Calculated properties

According to TASK, C-on-O substitutional defect near the amorphous HfO2/amorphous InGaZnO4 heterointerface (3.1 Å into the amorphous InGaZnO4 from interface 1) (remark: one site in one model; the glass itself may hold the carrier; includes a wider rearrangement of the stack; an unsure charge correction; its depth differs with its charge; the same calculation in HSE06 missed its lab check) has an E(+6/+2) − EV, with EV of amorphous InGaZnO4 of 2.42 eV.

At the HSE06 level, Zn-on-Si substitutional defect near the amorphous SiO2/amorphous InGaZnO4 heterointerface (1.0 Å into the amorphous SiO2 from interface 1, at a site bonded to 4 O) (remark: one site in one model; includes a wider rearrangement of the stack; involves a charge at which the stack's own anions bond to each other; not converged with the cell's size; this method missed its lab check) shows an E(+2/+1) − EV, with EV of amorphous InGaZnO4 of 1.09 eV, a (+2/+1) charge transition level below the CBM of amorphous InGaZnO4 of 1.53 eV, an E(+2/+1) − EV, with EV of amorphous SiO2 of 1.54 eV, a (+2/+1) charge transition level below the CBM of amorphous SiO2 of 5.93 eV, an E(+1/-2) − EV, with EV of amorphous InGaZnO4 of 1.60 eV and a (+1/-2) charge transition level below the CBM of amorphous InGaZnO4 of 1.02 eV.

According to HISS, N-on-O substitutional defect near the amorphous Al2O3/amorphous InGaZnO4 heterointerface (0.4 Å into the amorphous Al2O3 from interface 2, at a site bonded to 2 Al + 2 In) (remark: one site in one model; a metastable level in HSE06; includes a wider rearrangement of the stack; not converged with the cell's size; an unsure charge correction; the same calculation in HSE06 missed its lab check) has an E(+4/+3) − EV, with EV of amorphous InGaZnO4 of 2.78 eV.